compound  symmetry  system  method  remark  result
Cu$_{2}$HgGeSSe$_{3}$  Cm  -  GGA-PBEsol  -  formation energy -0.3 eV/atom
Na$_{3}$Ba$_{2}$CaP$_{2}$Bi  Amm2  -  PET-MAD-S 1.6 (machine-learned potential)  without LO-TO splitting  highest zone-center phonon 223 cm-1
CV$_{2}$  P$\bar{3}$m1  [0001] axis strained uniaxially by +3%  HSE12  without LO-TO splitting  highest zone-center phonon 702 cm-1
CaCdF2Cl2  P2/m  -  rVV10  -  formation energy -2.6 eV/atom
PdAuAgIn  I$\bar{4}$m2  -  HSE  -  formation energy -0.4 eV/atom
Lu$_{2}$PtAg  P4/mmm  -  PBEsol+SOC  -  density of states within about 0.2 eV of the Fermi level 0.572 states/eV per atom; mean Fermi velocity 6.213 10⁵ m/s
WVS3Se  P3m1  -  HSE06+D3(BJ)  -  lowest optical phonon at the zone centre (negative if imaginary) 40.79 cm⁻¹
RuCu$_{3}$Al$_{4}$  P4/mmm  -  HSE  -  volume 13 Å³/atom
AlGa3N2Sb2  P3m1  -  MACE-MPA-0 (machine-learned potential)  -  formation energy -0.1 eV/atom
W$_{3}$Ta$_{2}$C$_{5}$  P$\bar{6}$m2  cell parameters taken from W$_{3}$Mo$_{2}$C$_{5}$  r²SCAN  -  resistivity at 300 K 27 μΩ cm
tetragonal Rb4OBrI  I4mm, tetragonal  -  GGA-PBEsol  doubtful  hole mass (harmonic mean over directions) 1.185 m_e
VWCN  Amm2  -  HISS  -  calculated band gap 0.0 eV
Li$_{2}$O  Fm$\bar{3}$m  -4.5% biaxial strain parallel to (110)  WC  -  energy relative to the unstrained cell 21.12 meV/atom; mean in-plane stress, positive in tension -9.776 GPa
B$_{5}$P$_{2}$AsBi$_{2}$  C2  -  HSE  -  calculated band gap 1.5 eV
zinc-blende SnC  F-43m  -  r²SCAN  -  volume 16 Å³/atom
PbGe$_{8}$Si$_{3}$  P3m1  pressure: 4 GPa  GGA-PBEsol  -  volume 22 Å³/atom